DFT results

HoSCl in Pmmn, at 8 GPa
functional: HSE06+D3(BJ)
largest local spin magnetic moment μ_spin: 3.948 μB